Computed values

Task: estimate the r²SCAN+rVV10 result for the reaction SnCl4(g) + H* → SnCl3* + HCl(g) (exchange with a surface group; the two bonds swap partners) at a surface Si atom on H-terminated Si(111) (1.15 nm² cell) (remark: not checked against measurements).
Answer: adsorption energy prior to reaction (negative values indicate binding) -0.33 eV

Q: What does ωB97M-V//ωB97X-D3(BJ) give for dissociative electron capture by SiF2(NiPr2) in the gas phase giving SiF2 + NiPr2⁻ (remark: not checked against measurements)?
A: The Eth (thermochemical, 0 K) is 1.08 eV.

Q: What does HSE06 on r²SCAN geometries give for an O atom (neighbours Ga at 1.86 Å (which has 4 O), In at 2.15 Å (5 O), In at 2.18 Å (4 O); 3.04 Å from the defect) at an O vacancy (charge +1; the missing O was bonded to 2 In and 1 Ga; nearest metals Ga at 1.7 Å, In at 1.9 Å, In at 2.7 Å, Ga at 3.1 Å and Ga at 3.2 Å) in amorphous InGaO_x (In/Ga = 1/1) (remark: not checked against measurements; a learned potential made the glass; this form is never the stable one in HSE06)?
A: The ¹⁷O isotropic hyperfine coupling constant is -68.0 MHz, the oxygen-17 principal hyperfine parameter A of smallest magnitude is -51.0 MHz, the ¹⁷O hyperfine tensor eigenvalue of second-largest magnitude is -51.0 MHz and the largest-magnitude ¹⁷O A-tensor principal component is -102 MHz.

Q: What does HSE06-D3(BJ)//r²SCAN+rVV10 with a CCSD(T) cluster correction give for the etch step (*N)2(*NH)SiCl + HF(g) → (*N)2SiClF···*NH2 (HF adding across the Si-N back bond (to *NH)) on NH2/NH-terminated β-Si3N4(0001) (6.0 NH2/nm², 6.0 NH/nm²) (1.50 nm² cell) (remark: not checked against measurements)?
A: The pre-reaction adsorption energy (negative = favorable) is -0.69 eV and the reaction energy from separated reactants to product is 0.39 eV.

Q: What does RPBE give for interstitial O atom at the boundary between fcc Cu grains meeting on (1 -4 1)/(-11 -4 5), asymmetric Σ27, 35.4° (site ranked 2 of 91 from the most stable by a learned potential, 1.23 solute atoms per nm²) (remark: not checked against measurements)?
A: The binding energy relative to the solute's most stable bulk Cu site, negative when bound is -1.12 eV.

Q: What does r²SCAN+rVV10 give for an F atom (in F2Si; bonded to Si; one of 2 alike) of reacted SiF2 (turned into F2HOSi (with OH from the slab, on Si)) on α-cristobalite SiO2(101) surface with 4.9 single silanol groups per nm² (coverage 0.61 per nm²) (remark: other products may be lower)?
A: The bond distance R(F–Si) is 1.58 angstrom and the z − z(top heavy atom of the adsorbate-free surface) is 1.5 angstrom.

Task: estimate the PBE0-D3(BJ) result for the gas-phase reaction SiCpF3 → SiCpF2 + F.
Answer: bond dissociation enthalpy at 298 K 648.7 kJ/mol and ΔS of reaction at T = 298 K and p = 1 bar 149 J/(mol K)

Q: What does HSE06 on r²SCAN+rVV10 geometries give for HfO2 (Pbcn, SG 60) with scandium at 6.25% of cation sites, charge neutrality being kept by oxygen vacancies at 1.56% of oxygen sites (clamped to the polar phase's (001) plane at -3% biaxial strain, in its own lowest orientation, one quasi-random Hf30Sc2O63 cell) (remark: not checked against measurements)?
A: The theoretical bandgap energy (counting any defect levels) is 5.27 eV.

Q: What does r²SCAN give for substitutional In on the Al site (In_Al) in wurtzite aluminum nitride (in its lowest form at each charge) (remark: not checked against measurements)?
A: The V_rel (q = 0) is 9.0 Å³, the rate of change of formation energy with (001) in-plane biaxial tensile strain at charge 0 is -168 meV/% and the strain coefficient of the formation energy for uniaxial stress along [100], tension positive, charge state q = 0 is -60 meV/%.

Q: What does rev-vdW-DF2 give for surface decomposition of CH3Br* to CH3* + Br* on the Si termination of Mo3Si(110) (remark: not checked against measurements)?
A: The ΔE of reaction with adsorbates at infinite separation is -1.25 eV.

Task: estimate the ωB97M-V//ωB97X-D3(BJ) result for the gas-phase dissociation Si(NEt2)(OMe)2⁻ → Si(NEt2)(OMe) + OCH3⁻ (remark: not checked against measurements).
Answer: 0 K dissociation energy 2.55 eV

Task: estimate the PBE0-D3(BJ) result for the gas-phase reaction Hf(NiPr2)4 → Hf(NHiPr)(NiPr2)3 + propene (remark: not checked against measurements).
Answer: heat of reaction at 298 K (ΔH, negative if exothermic) 31.7 kJ/mol and ΔS of reaction at T = 298 K and p = 1 bar 212 J/(mol K)

Task: estimate the RPBE//rev-vdW-DF2 result for the reaction SiSiSi* → Si2* + Si* on Rh(111) (remark: an adsorbate's atoms are at most weakly bonded to each other).
Answer: activation energy from the adsorbed reactant 0.16 eV

Q: What does HSE06 + one-dimensional multiphonon theory give for S on O's site in InGaZnO4 in P2/m (with its cations ordered, on the O site with 1 Ga + 3 In neighbours at a mean 2.15 Å, net spin 1 μB at charge +1 and 0 μB at charge 0, in a metastable form at charge +1) (remark: one charge is never the lowest (negative U); other routes probably dominate; such values missed their lab check badly, and real capture can be far faster)?
A: The direct NMP electron capture cross section, 300 K, charge state +1 is 1.6e-20 cm², the direct NMP electron capture cross section, 150 K, charge state +1 is 4.9e-22 cm², the direct NMP electron capture cross section, 450 K, charge state +1 is 1.6e-19 cm², the direct multiphonon rate coefficient for electron capture at T = 300 K into the defect with initial charge q = +1 is 3.6e-13 cm³/s and the thermal activation energy of σn near 300 K, electron capture at q = +1 is 0.15 eV.

Q: What does one-shot HSE06 on r²SCAN+rVV10 orbitals and geometries give for a free-standing (100) film of 5 cation layers cut from rock salt (Fm-3m) ZnO (bare) (remark: not checked against measurements; the k-mesh can miss a band edge)?
A: The ionisation energy (mean of both faces) is 6.19 eV, the E_vac − E_CBM averaged over both faces is 3.66 eV and the theoretical bandgap energy (counting any surface states) is 2.53 eV.

Q: What does r²SCAN give for C on Si's site near the interface of nitrided SiO2 on 4H-SiC(11-20) (2.3 Å into the 4H-SiC from interface 2, at a site bonded to 3 C + 1 N) (remark: one site in one model; shallow levels aren't counted)?
A: The most stable charge state from the VBM to the CBM of 4H-SiC is 0.00 e.